DFT results

Pb2Ge3SeTe4 in Imm2 by evGW0@r2SCAN => calculated min. direct gap 0.752 eV
GeSi5 in I-4m2, uniaxially strained by -2.4% along [001] by B1WC => calculated min. direct gap 0.941 eV